Simulation summary

r²SCAN+rVV10 predicts that a pseudomorphic Au monolayer on Ru(0001) (remark: the added element's arrangement is assumed) has an ε_d (surface-layer Au, E_F = 0) of -4.28 eV.